DFT results

LAK on r²SCAN geometries predicts that a Ga atom (bonded to 4 O; 3.11 Å from the defect) (the lower in coupling of 2 such) at interstitial H (charge -1; as H on metal; nearest metals In at 1.7 Å, Ga at 2.5 Å, Ga at 3.1 Å, Ga at 3.1 Å and In at 3.2 Å) in amorphous multicomponent oxide with In, Ga and Zn cations in a mole ratio of 1:2:1 (remark: such values missed their lab check; a learned potential made the glass; usually not the lowest form at this charge) has a C_Q (e²qQ/h) of ⁷¹Ga of 14.0 MHz. r2SCAN predicts that a Ga atom (bonded to 5 O; 2.93 Å from the defect) at interstitial H (charge -1; as H on metal; nearest metals Ga at 1.6 Å, Ga at 1.8 Å, Ga at 2.8 Å, Ga at 2.9 Å and Ga at 3.0 Å) in amorphous Ga2O3 (remark: such values missed their lab check; a learned potential made the glass; usually not the lowest form at this charge) has a C_Q (e²qQ/h) of ⁷¹Ga of 28.3 MHz and an asymmetry ηQ of the quadrupole coupling tensor of 0.29. LAK on r²SCAN geometries gives a Ga atom (bonded to 4 O; 3.32 Å from the defect) at interstitial H (charge -1; as H on metal; nearest metals Ga at 1.8 Å, In at 1.9 Å, Ga at 3.1 Å, Ga at 3.3 Å and Ga at 3.3 Å) in amorphous multicomponent oxide with In, Ga and Zn cations in a mole ratio of 1:3:2 (remark: such values missed their lab check; a learned potential made the glass; usually not the lowest form at this charge; includes a lasting rearrangement of the glass) a C_Q (e²qQ/h) of ⁷¹Ga of -9.2 MHz. LAK on r²SCAN geometries gives a Ga atom (bonded to 4 O; 3.59 Å from the defect) at interstitial H (charge -1; as a hydroxyl; nearest metals Ga at 2.4 Å, In at 2.8 Å, Ga at 2.9 Å, Ga at 3.1 Å and Ga at 3.4 Å) in a-InGaO (In:Ga = 1:2) (remark: such values missed their lab check; a learned potential made the glass; metals trap two of the electrons, and in HSE06 such forms are almost never as stable as charge +1) a C_Q (e²qQ/h) of ⁷¹Ga of 26.6 MHz. r²SCAN with semicore states predicts that a Ga atom (bonded to 4 O at 1.83 to 1.94 Å) in a-GaZnO (Ga:Zn = 2:1) (quenched sample no. 3, free of defects) (remark: such values missed their lab check; a learned potential made the glass) has a C_Q (e²qQ/h) of ⁷¹Ga of 22.8 MHz. r2SCAN gives a Ga atom (bonded to 5 O; to 4 O without the defect; 3.98 Å from the defect) at an O vacancy (charge +2; the missing O was bonded to 1 In and 2 Ga; nearest metals Ga at 1.7 Å, Ga at 1.8 Å, In at 2.1 Å, Ga at 2.9 Å and Ga at 3.2 Å) in a-InGaO (In:Ga = 1:1) (remark: such values missed their lab check; a learned potential made the glass; includes a lasting rearrangement of the glass; the sign means little, as η is near 1) a C_Q (e²qQ/h) of ⁷¹Ga of 12.0 MHz and an asymmetry ηQ of the quadrupole coupling tensor of 0.94. HSE06 on r²SCAN geometries predicts that a Ga atom (bonded to 4 O; 3.42 Å from the defect) at interstitial H (charge -1; as H on metal; nearest metals Ga at 1.6 Å, Ga at 2.1 Å, In at 3.1 Å, Ga at 3.3 Å and Ga at 3.4 Å) in amorphous multicomponent oxide with In, Ga and Zn cations in a mole ratio of 1:4:1 (remark: such values missed their lab check; a learned potential made the glass; usually not the lowest form at this charge; includes a lasting rearrangement of the glass; the sign means little, as η is near 1) has a C_Q (e²qQ/h) of ⁷¹Ga of -20.1 MHz. LAK on r²SCAN geometries predicts that a Ga atom (bonded to 4 O at 1.80 to 1.90 Å) (the lower in coupling of 2 such) in amorphous Ga-Zn oxide (Ga:Zn = 1:2) (defect-free, quenched sample 5) (remark: such values missed their lab check; a learned potential made the glass) has a C_Q (e²qQ/h) of ⁷¹Ga of -19.9 MHz. r2SCAN predicts that a Ga atom (bonded to 4 O; 3.92 Å from the defect) at interstitial H (charge -1; as a hydroxyl; nearest metals Ga at 2.5 Å, In at 2.7 Å, In at 2.9 Å, In at 2.9 Å and In at 3.0 Å) in amorphous In-Ga-Zn oxide (In:Ga:Zn = 3:2:1) (remark: such values missed their lab check; a learned potential made the glass; it may ionize in a larger cell; metals trap two of the electrons, and in HSE06 such forms are almost never as stable as charge +1; includes a lasting rearrangement of the glass) has a C_Q (e²qQ/h) of ⁷¹Ga of -19.4 MHz and an asymmetry ηQ of the quadrupole coupling tensor of 0.78. r2SCAN predicts that a Ga atom (bonded to 4 O; 3.54 Å from the defect) at an O vacancy holding one H (charge -1; as H on metal; the missing O was bonded to 2 Ga and 1 Zn; nearest metals Zn at 1.7 Å, Ga at 1.7 Å, Ga at 2.1 Å, Zn at 3.4 Å and Ga at 3.5 Å) in a-GaZnO (Ga:Zn = 1:1) (remark: such values missed their lab check; a learned potential made the glass; metals trap two of the electrons) has a C_Q (e²qQ/h) of ⁷¹Ga of -21.8 MHz and an asymmetry ηQ of the quadrupole coupling tensor of 0.68. LAK on r²SCAN geometries predicts that a Ga atom (bonded to 5 O; 3.54 Å from the defect) at an O vacancy holding one H (charge +1; as H on metal; the missing O was bonded to 3 Ga; nearest metals Ga at 1.6 Å, Ga at 2.0 Å, Ga at 3.0 Å, Ga at 3.1 Å and Zn at 3.3 Å) in a-GaZnO (Ga:Zn = 5:1) (remark: such values missed their lab check; a learned potential made the glass; includes a lasting rearrangement of the glass) has a C_Q (e²qQ/h) of ⁷¹Ga of 26.1 MHz. r²SCAN with semicore states gives a Ga atom (bonded to 5 O at 1.87 to 2.01 Å) in amorphous multicomponent oxide with In, Ga and Zn cations in a mole ratio of 2:3:1 (quenched sample no. 3, free of defects) (remark: such values missed their lab check; a learned potential made the glass) a C_Q (e²qQ/h) of ⁷¹Ga of -8.0 MHz.